Simulation summary

| crystal | symmetry | theory | ΔH_f [eV atom⁻¹] |
|---|---|---|---|
| CeRu2Si2 | I4/mmm | r2SCAN0 | -1.18 |